We ran HSE06+D3(BJ) on AsS [Fm-3m] (at 4.5 GPa) (remark: doubtful: it includes the strain energy of another functional's geometry) and found that its enthalpy relative to the C2/c phase is 308.3 meV/atom.